Simulation summary

gaseous NF2 (name: nitrogen difluoride) was studied in binary-encounter-Bethe (BEB) theory on Hartree-Fock orbitals with an ωB97M-V threshold (remark: not checked against measurements), where its electron collisional ionisation rate coefficient in a Maxwellian plasma with kT_e = 2 eV equals 1.1e-17 m³/s, its electron collisional ionisation rate coefficient in a Maxwellian plasma with kT_e = 3 eV equals 1.4e-16 m³/s, its electron collisional ionisation rate coefficient in a Maxwellian plasma with kT_e = 5 eV equals 1.5e-15 m³/s and its electron collisional ionisation rate coefficient in a Maxwellian plasma with kT_e = 10 eV equals 1.2e-14 m³/s.
gaseous Mo(SiMe3)F5 (name: pentafluoro(trimethylsilyl)molybdenum) was studied in binary-encounter-Bethe (BEB) theory on Hartree-Fock orbitals with an ωB97M-V threshold (remark: not checked against measurements; Hartree-Fock's electronic state may differ from DFT's), where its electron collisional ionisation rate coefficient in a Maxwellian plasma with kT_e = 2 eV equals 1.5e-16 m³/s, its electron collisional ionisation rate coefficient in a Maxwellian plasma with kT_e = 3 eV equals 1.6e-15 m³/s, its electron collisional ionisation rate coefficient in a Maxwellian plasma with kT_e = 5 eV equals 1.3e-14 m³/s and its electron collisional ionisation rate coefficient in a Maxwellian plasma with kT_e = 10 eV equals 9.2e-14 m³/s.
Within binary-encounter-Bethe (BEB) theory on Hartree-Fock orbitals with an ωB97M-V threshold, gaseous Cp (name: cyclopentadienyl radical) (remark: not checked against measurements) is found to have an electron collisional ionisation rate coefficient in a Maxwellian plasma with kT_e = 2 eV of 4.1e-16 m³/s, an electron collisional ionisation rate coefficient in a Maxwellian plasma with kT_e = 3 eV of 2.7e-15 m³/s, an electron collisional ionisation rate coefficient in a Maxwellian plasma with kT_e = 5 eV of 1.5e-14 m³/s and an electron collisional ionisation rate coefficient in a Maxwellian plasma with kT_e = 10 eV of 7.5e-14 m³/s.
gaseous BMe2(OCH2CF3) (name: dimethyl(2,2,2-trifluoroethoxy)borane) was studied in binary-encounter-Bethe (BEB) theory on Hartree-Fock orbitals with an ωB97M-V threshold (remark: not checked against measurements), where its electron collisional ionisation rate coefficient in a Maxwellian plasma with kT_e = 2 eV equals 1e-16 m³/s, its electron collisional ionisation rate coefficient in a Maxwellian plasma with kT_e = 3 eV equals 1.2e-15 m³/s, its electron collisional ionisation rate coefficient in a Maxwellian plasma with kT_e = 5 eV equals 1.1e-14 m³/s and its electron collisional ionisation rate coefficient in a Maxwellian plasma with kT_e = 10 eV equals 7.3e-14 m³/s.
Within binary-encounter-Bethe (BEB) theory on Hartree-Fock orbitals with an ωB97M-V threshold, gaseous Ru(allyl)I (name: (allyl)iodoruthenium) (remark: not checked against measurements; Hartree-Fock's electronic state may differ from DFT's) is found to have an electron collisional ionisation rate coefficient in a Maxwellian plasma with kT_e = 2 eV of 1.1e-15 m³/s, an electron collisional ionisation rate coefficient in a Maxwellian plasma with kT_e = 3 eV of 6.8e-15 m³/s, an electron collisional ionisation rate coefficient in a Maxwellian plasma with kT_e = 5 eV of 3.4e-14 m³/s and an electron collisional ionisation rate coefficient in a Maxwellian plasma with kT_e = 10 eV of 1.5e-13 m³/s.
gaseous VO(OH)3 (name: trihydroxooxovanadium) was studied in binary-encounter-Bethe (BEB) theory on Hartree-Fock orbitals with an ωB97M-V threshold (remark: not checked against measurements; Hartree-Fock's electronic state may differ from DFT's), where its electron collisional ionisation rate coefficient in a Maxwellian plasma with kT_e = 2 eV equals 5.5e-17 m³/s, its electron collisional ionisation rate coefficient in a Maxwellian plasma with kT_e = 3 eV equals 6.9e-16 m³/s, its electron collisional ionisation rate coefficient in a Maxwellian plasma with kT_e = 5 eV equals 6.5e-15 m³/s and its electron collisional ionisation rate coefficient in a Maxwellian plasma with kT_e = 10 eV equals 4.5e-14 m³/s.
gaseous Te(NH2)(NEtMe) (name: amido(ethylmethylamido)tellurium) was studied in binary-encounter-Bethe (BEB) theory on Hartree-Fock orbitals with an ωB97M-V threshold (remark: not checked against measurements), where its electron collisional ionisation rate coefficient in a Maxwellian plasma with kT_e = 2 eV equals 9.1e-16 m³/s, its electron collisional ionisation rate coefficient in a Maxwellian plasma with kT_e = 3 eV equals 5.5e-15 m³/s, its electron collisional ionisation rate coefficient in a Maxwellian plasma with kT_e = 5 eV equals 2.9e-14 m³/s and its electron collisional ionisation rate coefficient in a Maxwellian plasma with kT_e = 10 eV equals 1.3e-13 m³/s.
gaseous POF2 (name: difluorooxophosphorus) was studied in binary-encounter-Bethe (BEB) theory on Hartree-Fock orbitals with an ωB97M-V threshold (remark: not checked against measurements), where its electron collisional ionisation rate coefficient in a Maxwellian plasma with kT_e = 2 eV equals 2.8e-17 m³/s, its electron collisional ionisation rate coefficient in a Maxwellian plasma with kT_e = 3 eV equals 3.3e-16 m³/s, its electron collisional ionisation rate coefficient in a Maxwellian plasma with kT_e = 5 eV equals 3.1e-15 m³/s and its electron collisional ionisation rate coefficient in a Maxwellian plasma with kT_e = 10 eV equals 2.3e-14 m³/s.
Within binary-encounter-Bethe (BEB) theory on Hartree-Fock orbitals with an ωB97M-V threshold, gaseous HfCl(OMe)3 (name: chlorotrimethoxohafnium) (remark: not checked against measurements; Hartree-Fock's electronic state may differ from DFT's) is found to have an electron collisional ionisation rate coefficient in a Maxwellian plasma with kT_e = 2 eV of 3.4e-16 m³/s, an electron collisional ionisation rate coefficient in a Maxwellian plasma with kT_e = 3 eV of 3.1e-15 m³/s, an electron collisional ionisation rate coefficient in a Maxwellian plasma with kT_e = 5 eV of 2.2e-14 m³/s and an electron collisional ionisation rate coefficient in a Maxwellian plasma with kT_e = 10 eV of 1.2e-13 m³/s.
gaseous WO(NMe2) (name: (dimethylamido)oxotungsten) was studied in binary-encounter-Bethe (BEB) theory on Hartree-Fock orbitals with an ωB97M-V threshold (remark: not checked against measurements; Hartree-Fock's electronic state may differ from DFT's), where its electron collisional ionisation rate coefficient in a Maxwellian plasma with kT_e = 2 eV equals 6.4e-16 m³/s, its electron collisional ionisation rate coefficient in a Maxwellian plasma with kT_e = 3 eV equals 3.8e-15 m³/s, its electron collisional ionisation rate coefficient in a Maxwellian plasma with kT_e = 5 eV equals 2.1e-14 m³/s and its electron collisional ionisation rate coefficient in a Maxwellian plasma with kT_e = 10 eV equals 9.7e-14 m³/s.
gaseous Pt(CO)3(NH3) (name: amminetricarbonylplatinum) was studied in binary-encounter-Bethe (BEB) theory on Hartree-Fock orbitals with an ωB97M-V threshold (remark: not checked against measurements; Hartree-Fock's electronic state may differ from DFT's), where its electron collisional ionisation rate coefficient in a Maxwellian plasma with kT_e = 2 eV equals 6.8e-16 m³/s, its electron collisional ionisation rate coefficient in a Maxwellian plasma with kT_e = 3 eV equals 4.2e-15 m³/s, its electron collisional ionisation rate coefficient in a Maxwellian plasma with kT_e = 5 eV equals 2.3e-14 m³/s and its electron collisional ionisation rate coefficient in a Maxwellian plasma with kT_e = 10 eV equals 1.1e-13 m³/s.
Within binary-encounter-Bethe (BEB) theory on Hartree-Fock orbitals with an ωB97M-V threshold, gaseous InOCl (name: chlorooxoindium) (remark: not checked against measurements) is found to have an electron collisional ionisation rate coefficient in a Maxwellian plasma with kT_e = 2 eV of 2.8e-16 m³/s, an electron collisional ionisation rate coefficient in a Maxwellian plasma with kT_e = 3 eV of 2.1e-15 m³/s, an electron collisional ionisation rate coefficient in a Maxwellian plasma with kT_e = 5 eV of 1.3e-14 m³/s and an electron collisional ionisation rate coefficient in a Maxwellian plasma with kT_e = 10 eV of 6.2e-14 m³/s.
Within binary-encounter-Bethe (BEB) theory on Hartree-Fock orbitals with an ωB97M-V threshold, gaseous WCl2(NH2) (name: amidodichlorotungsten) (remark: not checked against measurements; Hartree-Fock's electronic state may differ from DFT's) is found to have an electron collisional ionisation rate coefficient in a Maxwellian plasma with kT_e = 2 eV of 3.9e-16 m³/s, an electron collisional ionisation rate coefficient in a Maxwellian plasma with kT_e = 3 eV of 3e-15 m³/s, an electron collisional ionisation rate coefficient in a Maxwellian plasma with kT_e = 5 eV of 1.9e-14 m³/s and an electron collisional ionisation rate coefficient in a Maxwellian plasma with kT_e = 10 eV of 9.7e-14 m³/s.
Within binary-encounter-Bethe (BEB) theory on Hartree-Fock orbitals with an ωB97M-V threshold, gaseous As2H4 (name: diarsane) (remark: not checked against measurements) is found to have an electron collisional ionisation rate coefficient in a Maxwellian plasma with kT_e = 2 eV of 4.8e-16 m³/s, an electron collisional ionisation rate coefficient in a Maxwellian plasma with kT_e = 3 eV of 3.4e-15 m³/s, an electron collisional ionisation rate coefficient in a Maxwellian plasma with kT_e = 5 eV of 1.9e-14 m³/s and an electron collisional ionisation rate coefficient in a Maxwellian plasma with kT_e = 10 eV of 8.5e-14 m³/s.
gaseous GaH3(OMe2) (name: (dimethyl ether)trihydridogallium) was studied in binary-encounter-Bethe (BEB) theory on Hartree-Fock orbitals with an ωB97M-V threshold (remark: not checked against measurements), where its electron collisional ionisation rate coefficient in a Maxwellian plasma with kT_e = 2 eV equals 3e-16 m³/s, its electron collisional ionisation rate coefficient in a Maxwellian plasma with kT_e = 3 eV equals 2.4e-15 m³/s, its electron collisional ionisation rate coefficient in a Maxwellian plasma with kT_e = 5 eV equals 1.5e-14 m³/s and its electron collisional ionisation rate coefficient in a Maxwellian plasma with kT_e = 10 eV equals 7.7e-14 m³/s.
Within binary-encounter-Bethe (BEB) theory on Hartree-Fock orbitals with an ωB97M-V threshold, gaseous Au(N2) (name: (dinitrogen)gold) (remark: not checked against measurements; Hartree-Fock's electronic state may differ from DFT's) is found to have an electron collisional ionisation rate coefficient in a Maxwellian plasma with kT_e = 2 eV of 2.9e-16 m³/s, an electron collisional ionisation rate coefficient in a Maxwellian plasma with kT_e = 3 eV of 2.1e-15 m³/s, an electron collisional ionisation rate coefficient in a Maxwellian plasma with kT_e = 5 eV of 1.2e-14 m³/s and an electron collisional ionisation rate coefficient in a Maxwellian plasma with kT_e = 10 eV of 6.1e-14 m³/s.